Computed values

Compound	Symmetry	System	Theory	Remark	Result
MgZnO2	P3m1, trigonal	-1.5% biaxial strain in the (0001) plane	SevenNet-0 (machine-learned potential)	-	volume per atom 12 Å³ per atom
Ti3Mo3C4Si2	P3m1, trigonal	-0.8% biaxial strain in the (0001) plane	PBEsol	-	density of states N(E) averaged over approximately EF ± 0.4 eV 0.495 states/eV per atom; energy difference ΔE with respect to the unstrained lattice 2.010 meV/atom; average in-plane stress (σxx + σyy)/2 (tensile > 0) -2.942 GPa
BaCa3O4	C2/m, monoclinic	-	PBE+D3(BJ)	doubtful	conduction-band effective mass 0.55 mₑ
Li2MgCrF7	Ima2, orthorhombic	-	PBE+U	-	a 10.55 Å; unit-cell edge length b 6.785 Å; c 7.486 Å